Q: What does HSE06 hybrid DFT give for a (1 0 0) slab of monoclinic InPSe2S2 (C2, monoclinic) (S termination above Se, from the bulk band edges)?
A: The ionization energy is 6.65 eV.

Task: estimate the r2SCAN meta-GGA result for a (0 0 1) slab of monoclinic YGaO3 (C2/c, monoclinic) (O termination above O and O, from the bulk band edges).
Answer: ionization energy 6.26 eV

Task: estimate the r2SCAN+rVV10 result for the (10-10) surface of Ge3TeSe2 (P3m1) (ending in half a plane of GeTe over GeSe, from the bulk band edges).
Answer: ionization energy 4.67 eV

Task: estimate the r2SCAN+rVV10 result for a (1 0 0) slab of orthorhombic Ag2InSbS4 (Pmn2_1, orthorhombic) (Ag termination above S, from the bulk band edges).
Answer: ionization energy 6.71 eV

Task: estimate the HSE06 hybrid DFT result for a (1 1 0) slab of triclinic Ag2PdSnF8 (P-1, triclinic) (F termination above F and F, from the bulk band edges).
Answer: ionization energy 7.84 eV

Q: What does HSE06 hybrid DFT give for a (0 1 1) slab of orthorhombic NaNb3O8 (Ibam, orthorhombic) (O termination above O and 2 O, from the bulk band edges)?
A: The ionization energy is 8.45 eV.

Task: estimate the HSE06 hybrid DFT result for a (0 1 0) slab of orthorhombic Bi2Ga4O9 (Pbam, orthorhombic) (Bi (out of BiGa) termination above 2 O, Ga (out of BiGa), O, O, Ga2O, O, O, BiGa, 2 O, 2 O, BiGa and O, from the bulk band edges).
Answer: ionization energy 6.79 eV

Task: estimate the r2SCAN meta-GGA result for the (11-20) surface of MgHgO2 (R-3m) (ending in MgHgO2 over MgHgO2, from the bulk band edges).
Answer: ionization energy 5.80 eV

Task: estimate the HSE06 hybrid DFT result for a (0 1 0) slab of orthorhombic Bi2OS2 (Cmc2_1, orthorhombic) (S termination above Bi, from the bulk band edges).
Answer: ionization energy 5.12 eV

Task: estimate the HSE06 hybrid DFT result for a (1 1 2) slab of orthorhombic Sr3Cu2O5 (Immm, orthorhombic) (Cu termination above O, from the bulk band edges).
Answer: ionization energy 5.63 eV

Q: What does r2SCAN+rVV10 give for a (1 0 0) slab of cubic Au3TaTe4 (P-43m, cubic) (half a plane of Au termination above 2 Te, from the bulk band edges)?
A: The ionization energy is 4.52 eV.

Q: What does HSE06 hybrid DFT give for a (0001) slab of rhombohedral CaAl2As2O7 (R32, rhombohedral) (half a plane of Ca termination above 3 O, from the bulk band edges)?
A: The ionization energy is 6.07 eV.

Q: What does HSE06 hybrid DFT give for a (0 1 0) slab of orthorhombic YTi2O5 (Pmmn, orthorhombic) (O termination above Ti, from the bulk band edges)?
A: The ionization energy is 2.67 eV.

Q: What does HSE06 hybrid DFT give for a (1 1 -2) slab of monoclinic LiGeTaO5 (C2/c, monoclinic) (O termination above O and Li, from the bulk band edges)?
A: The ionization energy is 8.75 eV.

Task: estimate the HSE06 hybrid DFT result for the (001) surface of Sr2FeTaO6 (P21/c) (ending in 2 O over FeTa, from the bulk band edges).
Answer: ionization energy 7.01 eV

Task: estimate the HSE06 hybrid DFT result for a (0 0 1) slab of orthorhombic BaPuO3 (2 O termination above O, from the bulk band edges).
Answer: ionization energy 5.05 eV

Task: estimate the r2SCAN meta-GGA result for the (101) surface of Ba3Ti2S7 (I4/mmm) (ending in half a plane of Ba over S, from the bulk band edges).
Answer: ionization energy 4.32 eV

Task: estimate the HSE06 hybrid DFT result for a (0 0 1) slab of tetragonal MgMnSe2 (P-4m2, tetragonal) (half a plane of Mg termination above Se, from the bulk band edges).
Answer: ionization energy 7.90 eV

Q: What does HSE06 hybrid DFT give for a (0 0 1) slab of monoclinic LaZnB5O10 (P2_1/c, monoclinic) (BO (out of BO2) termination above O (out of BO2) and B, from the bulk band edges)?
A: The ionization energy is 8.35 eV.

Q: What does HSE06 hybrid DFT give for a (0 1 1) slab of triclinic ScPS4 (P-1, triclinic) (S termination above S and Sc, from the bulk band edges)?
A: The ionization energy is 7.02 eV.

Task: estimate the r2SCAN+rVV10 result for a (0 0 1) slab of monoclinic MnSb2Te4 (C2/m, monoclinic) (Te termination above Sb, Te and Mn, from the bulk band edges).
Answer: ionization energy 4.78 eV

Task: estimate the r2SCAN+U result for a (1 0 0) slab of monoclinic Ca2Mn3O8 (C2/m, monoclinic) (Ca termination above 4 O, from the bulk band edges).
Answer: ionization energy 3.13 eV

Q: What does r2SCAN meta-GGA give for the (101) surface of CaLa2O4 (Pnma) (ending in LaO over Ca, from the bulk band edges)?
A: The ionization energy is 4.62 eV.

Q: What does r2SCAN meta-GGA give for a (14-50) slab of rhombohedral KAsF6 (R-3, rhombohedral) (F termination above F, F and KAs, from the bulk band edges)?
A: The ionization energy is 10.24 eV.